First-principles data

Compound  Case  Theory  Remark  Electric quadrupole coupling constant C_Q of the O-17 nucleus [MHz]
amorphous In-Ga-Zn oxide (In:Ga:Zn = 2:3:1)  O atom (bonded to 3 In at 2.02 to 2.18 Å), defect-free, quenched sample 4  LAK on r²SCAN geometries  such values missed their lab check; a learned potential made the glass  5.53